First-principles data

Ru(0001) with a quarter monolayer of atomic oxygen adsorbed at hcp hollows in a (2×2) arrangement, C atom (in CH3; bonded to 3 H, and to 3 Ru of the surface) of reacted AlHMe2 (split into CH4Al (on O and Ru) and CH3 (on Ru)), adsorbed at a surface density of 0.99 × 10¹⁴ per cm² / PBEsol ΔSCF on r2SCAN+rVV10 geometries (remark: not checked against measurements; other products may be lower) / core-level C 1s binding-energy shift (relative to C bonded to 3 H and Al in gaseous AlHMe2, after adding the adsorbate-free surface's work function) -0.41 eV
dried amorphous SiO2 surface with strained, exposed Si and a free OH density of 1.4 nm⁻², C atom (bonded to 2 H, C and Ru, and to Si of the surface) of intact adsorbed (2,4-dimethylpentadienyl)(ethylcyclopentadienyl)ruthenium, adsorbed at a surface density of 0.69 × 10¹⁴ per cm² / PBEsol ΔSCF on r2SCAN+rVV10 geometries (remark: not checked against measurements; one small patch, and a learned potential made the glass; the surface is metastable, as it has a lower form) / core-level C 1s binding-energy shift (relative to C bonded to 2 H, C and Ru in gaseous Ru(EtCp)(dmpd)) 1.78 eV
OH-terminated m-HfO2(-111) (terminal OH: 2.3 nm⁻², bridging OH: 2.3 nm⁻²), C atom (bonded to 3 H and C) of intact adsorbed butanal, adsorbed at a surface density of 0.76 × 10¹⁴ per cm² / HSE06 ΔSCF on r2SCAN+rVV10 geometries (remark: not checked against measurements; a bond of the surface opens) / core-level C 1s binding-energy shift (relative to C bonded to 3 H and C in gaseous butanal) -1.05 eV
pristine molybdenum (110) substrate, C atom (bonded to 3 H and C) of intact adsorbed BuOH, adsorbed at a surface density of 0.89 × 10¹⁴ per cm² / r2SCAN ΔSCF on r2SCAN+rVV10 geometries (remark: not checked against measurements; the hole is probably overscreened in this small cell) / core-level C 1s binding-energy shift (relative to C bonded to 3 H and C in gaseous BuOH, after adding the adsorbate-free surface's work function) -0.92 eV / final-state (screening) part of the C 1s shift (relative to C bonded to 3 H and C in gaseous BuOH, after adding the adsorbate-free surface's work function) -2.08 eV
clean Si(100)-p(2×2) with buckled dimers, C atom (bonded to 3 F and C; one of 2 alike) of intact adsorbed hexafluoroacetylacetone (enol), adsorbed at a surface density of 0.85 × 10¹⁴ per cm² / HSE06 ΔSCF on r2SCAN+rVV10 geometries (remark: not checked against measurements; less sure, as electrons probably drifted into a level that the hole pulls down) / core-level C 1s binding-energy shift (relative to C bonded to 3 F and C in gaseous Hhfac, 1.32, 1.34, 1.35 and 1.54 Å from its heavy neighbours) -1.60 eV
pristine α-Al2O3(0001), C atom (bonded to 3 H and C; 3.1 Å above the adsorbate-free surface's top heavy atom) of intact adsorbed Ru(EtCp)2, adsorbed at a surface density of 0.73 × 10¹⁴ per cm² / HSE06 ΔSCF on r2SCAN+rVV10 geometries (remark: not checked against measurements) / core-level C 1s binding-energy shift (relative to C bonded to 3 H and C in gaseous Ru(EtCp)2) -0.01 eV